Simulation summary

Calculations on As_Ga–O_As in gallium arsenide (GaAs) (charge 0, spin 1/2, about C3v symmetry, nucleus: Ga with 1 O at 1.98 Å and 3 As at 2.45 to 2.51 Å, 3.82 Å from the atom with the most spin, mean of 3 alike) with r2SCAN on HSE06 geometries (remark: this charge is never the stable one; the cell is far too small for this state) yield a net spin on the atom (in its Voronoi cell) of 0.052 electrons.
With hybrid DFT (HSE06), we obtain for an N atom (bonded to 3 Si at 1.72 to 1.79 Å; 3.2 Å from the defect's centre; 0.9 Å into the amorphous SiO2 from the interface) at an N vacancy with added Cl (charge +2; 1.9 Å into the amorphous SiO2 from the interface) in a stack of SiO2 on Si3N4 (remark: one small model of the interface; atoms move off their sites) an intrinsic-atomic-orbital (IAO) charge of N (ground state) of -1.11 e.
Calculations on the Mo-decorated Σ9 (114)[11̄0] symmetric tilt grain boundary in fcc Ir (0.8 solute atoms/nm²) with DFT (r2SCAN) (remark: this method missed its lab check; a lower structure may exist) yield a segregation energy from its most stable site in bulk Ir (negative if bound) (most stable site) of -0.34 eV.
With HSE06-D3(BJ)//r2SCAN+rVV10 with a ωB97M-V cluster correction, we obtain for the etch step (*O)3SiF + HF(g) + H2O(g) → (*O)2SiF2 + *OH + H2O(g) (HF breaking the Si-O back bond, with H2O as the proton's relay) on low-cristobalite SiO₂(101) with 4.9 NH₂ per square nanometre (periodic slab with a lateral area of 1.63 nm²) (remark: r2SCAN+rVV10 missed its lab check on barriers; a proton is already shared or passed in the adsorbed state; other bonds change too; the surface is metastable, as it has a lower form) an activation barrier (from the adsorbed state) of 1.31 eV.
With BEEF-vdW on rev-vdW-DF2 geometries, we obtain for an ordered monolayer of the aminosilane C14H16F17NSi (O-H* + R-SiMe2(NMe2) → O-SiMe2R* + HNMe2, R = 1H,1H,2H,2H-perfluorodecyl) on hydroxyl-covered m-ZrO₂(1̄11) bearing 4.5 bridging OH/nm² (2.25 × 10¹⁴ molecules/cm², 1 per cell) (remark: this kind of calculation missed its lab check; such changes were mostly too negative) a change in work function on coating (the step in the vacuum level, with no band bending) of 0.37 eV.
Calculations on a 3-atom Ta cluster on hydroxylated monoclinic HfO2(-111), with 2.3 terminal OH and 2.3 bridging OH per nm² (lowest form found, including any reaction with the surface) with DFT-PBEsol (remark: the same calculation in r2SCAN+rVV10 missed its lab check; may include a change of the surface itself; it reacts with the surface, and a lower structure may well be missing) yield a binding energy per atom against isolated adatoms (positive if bound) of 1.87 eV.
Calculations on a surface Si atom (bonded to H and 3 N; 0.2 Å below the adsorbate-free surface's top heavy atom) beside reacted H2 (split into H (on N) and H (on Si)) on adsorbate-free β-Si₃N₄(0001) (adsorption density 0.67 nm⁻²) with r2SCAN ΔSCF on r2SCAN+rVV10 geometries (remark: its lab check passed, but had no case like this; the surface is metastable, as it has a lower form; other products may be lower) yield a core-level Si 2p3/2 binding energy (from the vacuum level of the adsorbate-free surface, calibrated to one measured line) of 106.06 eV, a core-level Si 2p3/2 binding-energy shift (relative to the substrate's own line) of -0.75 eV, an initial-state part of the Si 2p3/2 shift (relative to the substrate's own line) of -0.87 eV and a final-state (screening) part of the Si 2p3/2 shift (relative to the substrate's own line) of 0.12 eV.
With HSE06 ΔSCF on r2SCAN+rVV10 geometries, we obtain for an N atom (in C9H17N2Zr; bonded to 2 C and Zr; one of 2 alike) of reacted ZrCp(NMe2)3 (split into C9H17FN2Zr (with F from the slab, on F) and C2H6N (on Si)) on (2×1)-reconstructed Si(100) surface with each dimer atom capped by one F (adsorption density 0.85 nm⁻²) (remark: its lab check passed, but had no case like this; other products may be lower) a core-level N 1s binding energy (from the vacuum level of the adsorbate-free surface, calibrated to one measured line) of 403.20 eV.
With LAK on r2SCAN geometries, we obtain for an O atom (bonded to 2 In and 2 Zn; 3.29 Å from the defect) at an O vacancy with one H 4.2 Å away (charge -1; as H on metal; the missing O was bonded to 1 In and 3 Zn; the metals nearest to the vacant site are Ga at 1.5 Å, In at 1.8 Å, Zn at 2.5 Å, Zn at 2.6 Å and Zn at 3.3 Å) in amorphous In-Ga-Zn oxide (In:Ga:Zn = 1:1:4) (remark: such values missed their lab check; a learned potential made the glass; metals trap two of the electrons, and in HSE06 such forms are almost never as stable as charge +1) a quadrupole coupling C_Q of ¹⁷O of -2.12 MHz.
With ωB97M-V/SMD//B3LYP-D4 with 12 explicit outer waters, we obtain for the inner-sphere complexation of [Mn(H₂O)₆]²⁺ with Br⁻ in water to give [MnBr(H₂O)₅]⁺ and H₂O (remark: this method missed its lab check; the method's mean absolute error on like measurements is 2.5 log units) a log10 of the binding constant at 25 °C of -0.1 and a standard Gibbs energy of reaction at 25 °C of 0.6 kJ/mol.
Calculations on Sn substituting for Si at the (112)[1-10] symmetric tilt grain boundary in C11b WSi2 (one solute atom per 0.82 nm²) with DFT-PBEsol (remark: not checked against measurements) yield a Rice-Wang change in the work of separation per solute atom (negative if embrittling) (solute at its most stable site on either fracture surface) of -1.33 eV.
Calculations on the reaction Nb-O + NH3 → Nb-NH2 + H-O of one molecule with one Nb-O bond in amorphous Nb2O5 (at one 2.01 Å bond picked as typical, with the attacked Nb bonded to 5 O, and the leaving O to 3 Nb at angles of 105° and 124° to the bond) with r2SCAN+rVV10 (remark: barely checked against measurements; a learned potential made the glass; other bonds change too; probably about 0.2 eV too low, to judge by coupled cluster on molecules; the search is unsure in glasses with a metal) yield a transition-state energy (relative to the free gas and the empty glass) of 1.66 eV.
Calculations on the point defect Tc_Ti in tetragonal O₃SrTi in I4/mcm, no. 140 (charge +2, spin 1/2, about C1 symmetry, nucleus: Tc with 6 O at 1.82 to 1.98 Å, part of the defect and with the most spin) with r2SCAN on HSE06 geometries (remark: not checked against measurements; some of the distortion may be the host's own) yield a quadrupole coupling eQVzz/h of ⁹⁹Tc of -6.05 MHz.
With r2SCAN+rVV10, we obtain for an isolated Na adatom on Ni(100) (remark: this method missed its lab check on metal adatoms) an adsorption energy from the free atom (negative if bound) of -2.480 eV.
Calculations on an O atom (of a hydroxyl; neighbours Ga at 1.93 Å (which has 4 O), Zn at 2.00 Å (4 O), Ga at 2.29 Å (5 O); H at 0.968 Å; 0.97 Å from the defect) at interstitial H (charge +1; as a hydroxyl; nearest metals Ga at 2.5 Å, Zn at 2.5 Å, Ga at 2.7 Å, Ga at 3.4 Å and In at 3.4 Å) in a-InGaZnO₄ obtained at a quenching rate of 270 K ps⁻¹ with r2SCAN with half a core hole (remark: such values missed their lab check; a learned potential made the glass) yield a shift of the onset of the O K-edge absorption (relative to the same atom without the defect) of 1.99 eV and a shift of the centroid of the O K-edge absorption (relative to the same atom without the defect) of 1.01 eV.
Calculations on the point defect Ga_C in β-CSi (q = +1, spin state 2S = 2) with HSE06 (partly with r2SCAN force constants) + T-matrix (remark: not checked against measurements; the defect's scattering is probably a little low; a charged defect's resonance can depend on the cell's size; leaves out scattering by the defect's spin or reorientation; rough, as its electronic state depends on the k-points) yield a lowest resonant phonon-scattering frequency (sharp or broad, from the scattering phase shifts) of 4.0 THz.
With DFT (r2SCAN), we obtain for an O atom (neighbours Ga at 1.82 Å (which has 3 O), Ga at 1.88 Å (4 O), Zn at 2.05 Å (4 O); 2.54 Å from the defect) at an O vacancy holding one H (charge +1; as H on metal; the missing O was bonded to 1 Ga and 3 Zn; nearest metals Ga at 1.8 Å, Zn at 2.1 Å, Zn at 2.6 Å, Zn at 2.8 Å and Ga at 3.2 Å) in amorphous Ga-Zn oxide (Ga:Zn = 1:5) (remark: not checked against measurements; a learned potential made the glass; without the cell's charged background, about 0.2 eV higher per unit of positive charge; with the core hole its sign may differ) an initial-state O 1s binding-energy shift (relative to its element's mean in the defect-free film) of 0.34 eV and an initial-state O 1s binding-energy shift (relative to the same atom without the defect) of 0.46 eV.
Calculations on a Cl atom (in Cl4Ta; bonded to Ta, and to In of the surface; Cl-Ta 2.55 Å, Cl-surface In 2.51 Å) of reacted TaCl5 (split into Cl4Ta (on In and O) and Cl (on In)) on bare bixbyite In2O3(111) (coverage 0.56 per nm²) with HSE06 ΔSCF on r2SCAN+rVV10 geometries (remark: its lab check passed, but had no case like this; other products may be lower) yield a core-level Cl 2p3/2 binding energy (from the vacuum level of the adsorbate-free surface, calibrated to one measured line) of 204.10 eV.
Calculations on In_Ga–Oᵢ in β-Ga₂O₃ in C2/m, no. 12 (charge -1, spin 1/2, on the Ga site with 6 O at a mean 2.00 Å, about C1 symmetry, nucleus: O with 2 Ga at 2.02 to 2.10 Å, 2 O at 2.15 to 2.16 Å and 1 In at 2.29 Å, part of the defect and with the most spin) with PBEsol on HSE06 geometries (remark: this charge is never the stable one) yield an isotropic ¹⁷O hyperfine coupling a of -24.0 MHz, an axial ¹⁷O hyperfine coupling b (A∥ = a + 2b) of -92.7 MHz, a quadrupole coupling eQVzz/h of ¹⁷O of -7.46 MHz and a net spin on the atom (in its Voronoi cell) of 0.564 electrons.
Calculations on interstitial As in Mg3CdTe4 in P-43m (an ordered alloy, in the growth that favours it most, with chemical potentials relative to the elements of 0 eV for As) with r2SCAN+rVV10 with HSE06 band edges (remark: a lower state may be missing; not checked against measurements) yield a formation energy with Fermi level in mid gap of 2.50 eV.
Calculations on an ordered monolayer of the sulfonic acid C6H6O3S (R-SO3H → RSO3* + ½ H2, R = phenyl) on bare Al(111) (3.63 molecules per nm², 1 per cell) with r2SCAN+rVV10 on rev-vdW-DF2 geometries (remark: not checked against measurements; a thicker slab binds a little more weakly) yield a reaction energy per molecule (from the uncoated surface and the gas, negative if favourable) of -2.25 eV.
Calculations on an O atom (bonded to 1 In, 2 Ga and 1 Zn; 3.68 Å from the defect) at an O vacancy holding one H (charge +1; as H on metal; the missing O was bonded to 3 In and 1 Zn; nearest metals In at 2.2 Å, In at 2.5 Å, Zn at 2.5 Å, In at 2.5 Å and In at 3.0 Å) in amorphous phase of In-Ga-Zn-O with 1:3:6 cation stoichiometry with HSE06 on r2SCAN geometries (remark: such values missed their lab check; a learned potential made the glass; the sign means little, as η is near 1) yield a quadrupole coupling C_Q of ¹⁷O of 1.94 MHz.
Calculations on the aqueous hydrolysis of the Si-N bond of Si(OSiH₃)₃-NHSiH₃ (SiON cluster model) assisted by NH₃ (3 additional explicit water molecules, 1 M etchant, associative mechanism) with ωB97M-V/SMD//B3LYP-D4 (remark: this method missed its lab check; ωB97M-V's Si-N barriers are far below those from measured etch rates) yield a gas-phase electronic part of the Gibbs energy barrier at 25 °C of -29.3 kJ/mol, a continuum solvation part of the Gibbs energy barrier at 25 °C of 13.4 kJ/mol, a zero-point part of the Gibbs energy barrier at 25 °C of 10.1 kJ/mol, a thermal enthalpy part of the Gibbs energy barrier at 25 °C of -6.9 kJ/mol and an entropic (-TΔS) part of the Gibbs energy barrier at 25 °C of 73.8 kJ/mol.
Calculations on Ni-site Au in amorphous Ni₅₅W₄₅ (sample mean, one value per site) with RPBE on r2SCAN geometries (remark: the same calculation in r2SCAN missed its lab check; a learned potential made the glass; some hops end in hardly any well; only 1 site gave a value; sites were chosen for an easy hop of the host's atom) yield an activation energy of the vacancy hop relative to Ni's own (barrier difference less binding) of 0.03 eV.
With DD-PBE0 on HSE06 geometries, we obtain for C_O–Ta_Hf in ordered Hf₀.₅Zr₀.₅O₂ in Pc, no. 7 (polar orthorhombic phase, Hf and Zr in alternate (001) planes, charge 0, spin 1/2, on the O site with 2 Hf and 1 Zr at a mean 2.11 Å, about C1 symmetry, nucleus: Hf with 6 O at 2.05 to 2.25 Å and 1 C at 2.23 Å, 2.23 Å from the atom with the most spin) (remark: this charge is never the stable one) a net spin on the atom (in its Voronoi cell) of 0.005 electrons.
With optB88-vdW//rev-vdW-DF2, we obtain for SiH2Cl2 adsorbed on Si-terminated IrSi(011) (axes b < a < c) precovered with 2.5 CH2CHCH2 per nm² (simulation cell of 1.57 nm² in the surface plane) (remark: the same calculation in rev-vdW-DF2 missed its lab check on clean surfaces) an adsorption energy (negative if bound) of -0.49 eV.
With HSE06 on r2SCAN geometries, we obtain for wurtzite CdS (P6₃mc) in which 2.78% of the Cd sites hold In, a dopant density of 5.5×10²⁰ cm⁻³ (periodic doping, neutral charge state, lattice vectors held at pristine r2SCAN+rVV10 values, SOC off) (remark: this method missed its lab check) a theoretical change in the band gap on doping (between the host-like band edges) of -0.122 eV.
Calculations on an O atom (bonded to 3 Ti at 2.18 to 2.19 Å and 2 Zr at 2.27 to 2.36 Å; 2.9 Å from the defect's centre; 1.3 Å outside the electrode's outer plane that the polarization points away from) at H on O's site (1.2 Å outside the electrode's outer plane that the polarization points away from) in a stack of orthorhombic Hf0.5Zr0.5O2 between TiN(111) electrodes with 5.6 more O per nm² with PBEsol ΔSCF on r2SCAN geometries (remark: atoms' shifts narrowly missed their lab check; one small model of the interface; the oxide has a head-to-head domain wall; the shift's zero is unsure by a few tenths of an eV) yield a core-level O 1s binding-energy shift (relative to the mean line 3 to 5.5 Å from the metal in the orthorhombic Hf0.5Zr0.5O2 without the defect) of -0.28 eV, an initial-state part of the O 1s shift (relative to the mean line 3 to 5.5 Å from the metal in the orthorhombic Hf0.5Zr0.5O2 without the defect) of 0.29 eV and a final-state (screening) part of the O 1s shift (relative to the mean line 3 to 5.5 Å from the metal in the orthorhombic Hf0.5Zr0.5O2 without the defect) of -0.57 eV.
With r2SCAN-D4/SMD//B3LYP-D4, we obtain for the aqueous cleavage of the Si-H bond of SiH(SiH3)(OH)-H (a cluster model of silicon) by F⁻ (3 further explicit waters, etchant at 1 mol/L, associative path) (remark: this method missed its lab check) a Gibbs energy of the reactant complex relative to the separated reactants (25 °C) of 14.6 kJ/mol, a Gibbs energy of the intermediate relative to the separated reactants (adduct, 25 °C) of 30.9 kJ/mol, a Gibbs energy of the second transition state relative to the separated reactants (Si-H breaks and 2 H transfers, 25 °C) of 61.7 kJ/mol and a Gibbs energy of the product complex relative to the separated reactants (25 °C) of -53.8 kJ/mol.
With RPBE on r2SCAN geometries, we obtain for the recoil ejection of F from the surface of (100) surface of molybdenum, initially bare, with 15.2 fluorine atoms added per square nanometer (PKA: outermost F with 2 F–Mo bonds to the surface, direction: outward normal, cell: 0.79 nm², temperature: 0 K) (remark: the same calculation in r2SCAN missed its lab check on differences between elements' cohesive energies) a frozen-atom removal energy (to take neutral F far away with every atom frozen) of 4.18 eV.
Calculations on the gas-phase reaction AlH(CH₃)₂ + HN(CH₃)₂ → AlH(N(CH₃)₂)(CH₃) + CH₄ with transition-state theory with Eckart tunneling on CCSD(T)//ωB97X-D3(BJ) (remark: the same calculation in ωB97M-V missed its lab check on rates) yield a log10 of the rate constant in cm³ molecule⁻¹ s⁻¹ (100 °C, high-pressure limit) of -16.3, a log10 of the rate constant in cm³ molecule⁻¹ s⁻¹ (200 °C, high-pressure limit) of -15.9, a log10 of the rate constant in cm³ molecule⁻¹ s⁻¹ (300 °C, high-pressure limit) of -15.7 and a log10 of the rate constant in cm³ molecule⁻¹ s⁻¹ (400 °C, high-pressure limit) of -15.5.
With DFT (LDA), we obtain for KNbO₃ perovskite (biaxially strained (110) film (-2%), Amm2, pc axes labelled so that a ≤ b, one domain, 0 K, fixed strain) (remark: the same calculation in r2SCAN+rVV10 missed its lab check; the cell is polar, so this may be a frozen ferroelectric's response) a lowest principal static permittivity of 38.5, a middle principal static permittivity of 48.5 and a highest principal static permittivity of 100.